Formula; Space group; Case; Functional; Remark; Result
non-crystalline Si2N2O with functional groups at areal densities of 1.7 nm⁻² (NH2), 3.4 nm⁻² (OH) and 3.4 nm⁻² (NH); -; "etch step (*NH)(*O)Si(OH)2 + H2O(g) → (*O)Si(OH)3 + *NH2 (H2O breaking the Si-N back bond; once the site has reacted with 1 H2O), Si site, reactant r(Si-O) = 1.62, 1.63, 1.66 Å and r(Si-N) = 1.71 Å, rupture of the 1.71 Å bond, A_cell = 1.18 nm²"; HSE06-D3(BJ)//r²SCAN+rVV10; "one patch of a glass that a learned potential made; one site of one small amorphous model; the surface is metastable, as it has a lower form"; "calculated electronic band gap of the thin slab prior to the step, with surface states included 5.05 eV; highest occupied level of the slab relative to the vacuum level before reaction -5.99 eV; position of the slab's lowest empty level prior to reaction, with the vacuum level set to zero -0.94 eV"
Rh; Fm-3m, #225; vacancy-assisted K migration, replacing rhodium, with a rhodium-site vacancy as its partner; optB86b-vdW on r²SCAN geometries; not checked against measurements; "3D migration barrier 1.93 eV; highest transition-state energy among the impurity hops, referenced to the ground-state impurity–vacancy complex 0.04 eV; solute–vacancy binding enthalpy at 0 K (positive when the pair is bound) 0.88 eV"
Mo((CH3)3CN)2(N(CH3)2)2 adsorbed on Mo(110) precovered with 2.3 (CH3)3CN per nm²; -; slab area 1.75 × 10⁻¹⁴ cm² per cell; rev-vdW-DF2; -; "q_ads (Bader) -0.85 e; work-function difference between the surface with and without the adsorbate -0.71 eV"
α-cristobalite SiO2(101) surface with 4.9 single silanol groups per nm²; -; "band of the bend of OH bonded to Si (mixed with the bend of OH bonded to Ge; the highest in wavenumber of 3 such; one mode per cell) at the reacting site before the step Ge-O-H* + Hf(NMe2)4 → Ge-O-Hf(NMe2)3* + HNMe2 (earlier: GeCl4 binds at O-H and loses Cl as HCl, then H2O replaces the grafted group's Cl with OH, releasing HCl (three times)), computational cell 1.6 nm² in area"; r²SCAN+rVV10; not checked against measurements; IR band intensity per simulation cell (electric field along the surface normal) 20 km/mol
near-interface O vacancy in HfO2/GaAs(110); -; depth 2.0 Å into a-HfO2 above interface 1, the upper GaAs(110) face, bonded to 3 Hf; HISS; "one site in one model; one charge is only metastable; the glass itself may hold the carrier; the same calculation in HSE06 missed its lab check"; (0/-1) charge transition level above the VBM of GaAs 1.73 eV
hexagonal La2O3; P-3m1; Ge on La's site, charge -2, spin 1/2, about C1 symmetry, nucleus: O with 1 Ge at 1.98 Å and 5 La at 2.61 to 2.97 Å, 1.98 Å from the atom with the most spin; r²SCAN on HSE06 geometries; this charge is never the stable one; "¹⁷O quadrupolar coupling constant C_Q -3.36 MHz; atomic spin population (Voronoi partitioning) 0.060 electrons"
reaction Ru(tmm)(CO)3* → Ru(CO)3* + tmm* on Al-terminated RuAl(100) precovered with 14.9 Al per nm²; -; 1.61 nm² cell, tmm: trimethylenemethane; rev-vdW-DF2; "this method missed its lab check on clean surfaces' barriers; the surface itself rearranges; an adsorbed state may be short-lived; the barrier may be far too high, as the path may not begin at the reactant's lowest pose; the layer is metastable; the path may rise further; only an estimate, as no saddle converged"; activation energy (E_a) relative to the adsorbed reactant state 0.86 eV
the aqueous cleavage of the Si-O bond of Si(OSiH3)(OH)2-OH (a cluster model of SiO2) by two HF; -; 3 further explicit waters, etchant at 1 mol/L, its parts already together, associative path; DLPNO-CCSD(T)/CBS//B3LYP-D4 plus ωB97M-V/SMD solvation; this method missed its lab check; "activation free energy at 25 °C (largest rise from the reactants or any earlier minimum) 66.7 kJ/mol; log10 of the Eyring rate constant per bond (s⁻¹) at 25 °C and 1 M preassociated etchant 1.1"
a-Si:H with C_H = 10 at.% (simulation cell: H12Si108); -; reaction Si-Si + HCl → Si-Cl + H-Si of one molecule with one Si-Si bond, at a representative 2.29 Å bond whose attacked Si binds 1 H and 3 Si and whose leaving Si binds 4 Si at 103°, 113° and 123° to the bond; PBE0-D3(BJ) on r²SCAN+rVV10 geometries; "not checked against measurements; a learned potential made the glass; some cells of the glass have a lower form"; pre-reactive complex energy relative to the separated reactants (free molecule and empty glass) 0.63 eV
gaseous Cr(CO)5(PF3); -; name: pentacarbonyl(trifluorophosphine)chromium; B2GP-PLYP-D3(BJ)//ωB97X-D3(BJ); "not checked against measurements; the double hybrid and the other functionals disagree"; "IP_vert 9.49 eV; adiabatic IP 9.27 eV"
H-terminated diamond(100)-(2×1) with one H per dimer atom; -; etch step H(g) → H (on its neighbour C), with the surface's C-C parted (the first reaction of H• near the C-C back bond of (*C)2(*CH)CH), periodic surface cell, 1.01 nm² in area; ωB97M-V//r²SCAN+rVV10 with a CCSD(T) cluster correction; not checked against measurements; "ΔE_ads before reaction (negative if bound) 0.00 eV; reaction energy with the separated reactants as the zero of energy 0.80 eV"
ZrSiO4; I41/amd; Pb on Si's site; r2SCAN; the spin is unsure; "N_unpaired (q = +3) 1; N_unpaired (q = +2) 0.0; N_unpaired (q = 0) 0.0; N_unpaired (q = -1) 1; N_unpaired (q = -2) 0.0"
monoclinic ZrO2; P21/c; C on O's site next to Cl on O's site, charge 0, spin 1/2, on the O site with 4 Zr at a mean 2.21 Å and the O site with 3 Zr at a mean 2.09 Å, about C1 symmetry, nucleus: O with 4 Zr at 2.14 to 2.36 Å, 2.76 Å from the atom with the most spin; r²SCAN on HSE06 geometries; this charge is never the stable one; "¹⁷O quadrupolar coupling constant C_Q -0.93 MHz; atomic spin population (Voronoi partitioning) 0.016 electrons"
RuAl/Hf0.5Zr0.5O2/RuAl capacitor (polar Pca2_1 (001) film, (110) electrodes, short-circuited); -; 8 cation planes thick, ordered alloy, CsCl-type RuAl strained to the film, abrupt single-domain model, polarization referenced to cubic fluorite, 1/2 F added per outermost cation at the top interface, P pointing toward the top interface; r²SCAN+rVV10; not checked against measurements; out-of-plane polarization at the film center normalized to the bulk value 108 %
RuO2; P42/mnm; B trapped at a vacancy of O, B next to 4 O, including the vacancy's formation, B taken from α-rhombohedral B, removed O referred to the pure element; r2SCAN; "not checked against measurements; run without spin, though r2SCAN would give the crystal moments"; dissolution energy neglecting zero-point vibrations 1.79 eV
amorphous indium gallium zinc oxide with an atomic ratio of In:Ga:Zn = 3:1:1; -; "In atom (neighbours O at 2.06, 2.13, 2.13, 2.14 and 2.23 Å; nearest metal In at 3.14 Å; 2.22 Å from the defect) at an O vacancy (charge +2; the missing O was bonded to 2 In and 1 Ga; nearest metals Ga at 2.1 Å, In at 2.2 Å, In at 2.3 Å, In at 3.1 Å and Zn at 3.4 Å)"; r2SCAN; "not checked against measurements; a learned potential made the glass; without the cell's charged background, about 0.2 eV higher per unit of positive charge; with the core hole its sign may differ"; "initial-state In 1s binding energy relative to the average for indium in the defect-free film 0.18 eV; In 1s binding energy shift in the initial-state approximation, relative to the same atom without the defect 0.51 eV"